- W4SiSe7 in No. 8, distant pair: LDA (remark: doubtful) net magnetic moment of the simulation cell (spin only) 0.001 Bohr magnetons
- ScBi2InO6 (scandium bismuth indium oxide) in No. 146, Sn_{Bi} defect (site 2 of 2), 1 out of 8: PBEsol net magnetic moment of the simulation cell (spin only) 1 Bohr magnetons, largest local magnetic moment (spin contribution) 0.197 Bohr magnetons
- M'-YTaO4 in P2/c, Na substituting for Ta, 12.5% Na: PBEsol net magnetic moment of the simulation cell (spin only) 4 Bohr magnetons, largest local magnetic moment (spin contribution) 0.749 Bohr magnetons
- NaRhSe2 in R-3m, Ni substituting for Rh, 1 in 7: PBEsol+SOC net magnetic moment of the simulation cell (spin only) 1 Bohr magnetons, largest local magnetic moment (spin contribution) 0.566 Bohr magnetons, magnitude of the largest atomic orbital magnetic moment 0.043 Bohr magnetons
- RbMg4Sb3 in R-3m, neutral Rb interstitial, 32-atom cell: N12 (remark: doubtful) net magnetic moment of the simulation cell (spin only) 0.236 Bohr magnetons, largest local magnetic moment (spin contribution) 0.008 Bohr magnetons
- RbMgIrCl6 (rubidium magnesium iridium chloride) in No. 149, Rb_{i}^0 defect, 27-atom simulation cell: LDA net magnetic moment of the simulation cell (spin only) 1.001 Bohr magnetons, largest local magnetic moment (spin contribution) 0.201 Bohr magnetons
- monoclinic Y2O3, Ta_{Y} defect (site 2 of 3), 1 out of 18: PBEsol+SOC net magnetic moment of the simulation cell (spin only) 1.972 Bohr magnetons, largest local magnetic moment (spin contribution) 0.848 Bohr magnetons, magnitude of the largest atomic orbital magnetic moment 0.117 Bohr magnetons
- Rb2NaMnF6 (rubidium sodium manganese fluoride) in No. 139, Ni_{Mn} defect, 1 out of 4: r²SCAN (remark: doubtful: the moment doesn't fit the electron count, so bands are partly filled on this k-mesh) net magnetic moment of the simulation cell (spin only) 13.11 Bohr magnetons, largest local magnetic moment (spin contribution) 3.245 Bohr magnetons
- Cs2SeS2 in No. 36, Cl_{S} defect, 1 out of 12: PBEsol net magnetic moment of the simulation cell (spin only) 1 Bohr magnetons, largest local magnetic moment (spin contribution) 0.228 Bohr magnetons
- monoclinic YKRb2F6, V_{Y}^0 defect, 40-atom simulation cell: r²SCAN net magnetic moment of the simulation cell (spin only) 3 Bohr magnetons, largest local magnetic moment (spin contribution) 0.439 Bohr magnetons
- α-V2Zn3O8, Re_{V} defect, 1 out of 4: BEEF-vdW net magnetic moment of the simulation cell (spin only) 1.999 Bohr magnetons, largest local magnetic moment (spin contribution) 1.305 Bohr magnetons
- In3AlN4 (indium aluminum nitride) in No. 156, Zn_{In} defect (site 1 of 6), 1 out of 18: r2SCAN+rVV10 (remark: doubtful) net magnetic moment of the simulation cell (spin only) 0.268 Bohr magnetons, largest local magnetic moment (spin contribution) 0.051 Bohr magnetons
- wurtzite-derived ZnSiN2, Ag_{Zn} defect, 1 out of 8: vdW-DF-C09 (remark: doubtful: the moment doesn't fit the electron count, so bands are partly filled on this k-mesh) net magnetic moment of the simulation cell (spin only) 0.699 Bohr magnetons, largest local magnetic moment (spin contribution) 0.184 Bohr magnetons
- Mn3N2 in I4/mmm, Be substituting for Mn (5-fold site), 1 in 24: HSE06 net magnetic moment of the simulation cell (spin only) 4.084 Bohr magnetons, largest local magnetic moment (spin contribution) 3.512 Bohr magnetons
- SrHfO3 in Cmcm, Ru substituting for Sr (4-fold site), 1 in 8: PBEsol+SOC net magnetic moment of the simulation cell (spin only) 3.978 Bohr magnetons, largest local magnetic moment (spin contribution) 3.086 Bohr magnetons, magnitude of the largest atomic orbital magnetic moment 0.375 Bohr magnetons
- La3MnGaSe7 in P63, Cl substituting for Se (site 2 of 3), 1 in 28: PBEsol (remark: not the ground state) net magnetic moment of the simulation cell (spin only) 19 Bohr magnetons, largest local magnetic moment (spin contribution) 4.198 Bohr magnetons
- Ag2Cu2O3 in C222: HSE06 net magnetic moment of the simulation cell (spin only) 8 Bohr magnetons, largest local magnetic moment (spin contribution) 0.723 Bohr magnetons
- CaPtF6 in R-3, Sb substituting for Pt, 1 in 4: r2SCAN+D3(BJ) net magnetic moment of the simulation cell (spin only) 1 Bohr magnetons, largest local magnetic moment (spin contribution) 0.240 Bohr magnetons
- SrWO4 in C2/c, Sn substituting for W, 1 in 4: r2SCAN+rVV10 net magnetic moment of the simulation cell (spin only) 2 Bohr magnetons, largest local magnetic moment (spin contribution) 0.783 Bohr magnetons
- CrGa2AlO6 in R3, neutral Ga vacancy (site 2 of 2), 40-atom cell: MS0 net magnetic moment of the simulation cell (spin only) 9 Bohr magnetons, largest local magnetic moment (spin contribution) 2.467 Bohr magnetons
- perovskite YLaO3, Ba_{Y} defect, 1 out of 8: PBEsol net magnetic moment of the simulation cell (spin only) 1 Bohr magnetons, largest local magnetic moment (spin contribution) 0.339 Bohr magnetons
- Ca2SrTeO6 in No. 148, N_{O} defect, 1 out of 18: PBEsol net magnetic moment of the simulation cell (spin only) 1 Bohr magnetons, largest local magnetic moment (spin contribution) 0.638 Bohr magnetons
- Cu6MnWSe8 (copper manganese tungsten selenide) in No. 115, Se_{i}^0 defect, 32-atom simulation cell: vdW-DF2 net magnetic moment of the simulation cell (spin only) 5.999 Bohr magnetons, largest local magnetic moment (spin contribution) 3.299 Bohr magnetons
- Mo2W2S5Se3 in No. 8, substitutional vanadium on the Mo site (next to 3 S and 3 Se), 1 out of 4: rVV10 (remark: doubtful) net magnetic moment of the simulation cell (spin only) 0.076 Bohr magnetons, largest local magnetic moment (spin contribution) 0.029 Bohr magnetons